Fe2PCl in P4mm, +2% uniaxial strain along [110]; DFT-LDA; theoretical energy gap: 0.0 eV
cubic InWO3 in #221, starting from the Pm-3m structure; PET-OMat-S (machine-learned potential); atomic volume: 13 Å3/atom
vacancy-ordered double perovskite cesium hexachlorostannate(IV); DFT-LDA; min. optical phonon freq. at Γ (imag. as negative): 58.12 cm^-1
CaMnF4 in I4/mcm; PBEsol+U; net spin moment: 0.8 μ_B/atom